monoclinic hafnium dioxide (#14), V_{Hf}, charge -4, atom: Hf with 7 O at 1.93 to 2.41 Å, 3.1 Å from the defect by PBEsol ΔSCF on r2SCAN geometries (remark: such values missed their lab check, which had only other elements; the frozen core may make Hf's shifts 10 to 20% too large) → ΔE_B(Hf 4f) relative to the perfect crystal -1.16 eV
a-HfO2/a-SiO2 stack, Hf atom (bonded to 5 O at 1.93 to 2.13 Å; 2.0 Å from the defect's centre; 1.3 Å into the amorphous HfO2 from the interface) at an O vacancy (charge +2; 0.3 Å into the amorphous HfO2 from the interface) in a stack by r2SCAN ΔSCF on HSE06 geometries (remark: atoms' shifts narrowly missed their lab check; one small model of the interface; includes a wider rearrangement of the stack; atoms move off their sites; the frozen core made Hf's shifts 21% too large in test molecules) → Hf 4f binding energy shift relative to the average inside the defect-free amorphous HfO2 0.91 eV
(010)-oriented monoclinic HfO2 between two (001)-oriented TiN electrodes with O added at an areal density of 3.7 nm⁻², Hf atom (bonded to 6 O at 1.98 to 2.29 Å; bonded to the added O; 3.0 Å into the monoclinic HfO2(010) from the electrode's outer plane) at interstitial O (2.0 Å into the monoclinic HfO2(010) from the electrode's outer plane) in a stack by PBEsol ΔSCF on r2SCAN geometries (remark: atoms' shifts narrowly missed their lab check; one small model of the interface; includes a wider rearrangement of the stack; the shift's zero is unsure by a few tenths of an eV; the frozen core made Hf's shifts 21% too large in test molecules) → Hf 4f core-level shift relative to the mean binding energy 3 to 5.5 Å from the metal in defect-free monoclinic HfO2(010) -0.32 eV, initial-state term of ΔE_B(Hf 4f) relative to the mean E_B at 3–5.5 Å from the metal in defect-free monoclinic HfO2(010) -0.16 eV, Hf 4f ΔBE, final-state part (ref. mean line 3–5.5 Å from the metal in defect-free m-HfO2(010)) -0.16 eV